Pt2Pd2RhFe (Pmc21)
functional: r2SCAN
saturation magnetization: 0.66 T
spin polarization at the Fermi level: -1 %

Ag4MgPd3O8 (C2/m)
functional: r2SCAN
saturation magnetization: 0.044 T
spin polarization at the Fermi level: 4 %

Ga3PdCo2 (P4/mmm)
functional: r2SCAN
saturation magnetization: 0.25 T
spin polarization at the Fermi level: 4 %

CeHICl (P-3m1)
functional: r2SCAN+rVV10
saturation magnetization: 0.11 T

Ir2EuSr7O12 (R32)
functional: r2SCAN
saturation magnetization: 0.25 T
spin polarization at the Fermi level: -98 %

Zr6MnSn2 (P-62m)
functional: r2SCAN
saturation magnetization: 0.16 T
spin polarization at the Fermi level: 36 %

PbPdCe (P-62m)
functional: r2SCAN
saturation magnetization: 0.17 T
spin polarization at the Fermi level: 29 %

PuRaBr6 (R-3)
functional: r2SCAN+rVV10
saturation magnetization: 0.15 T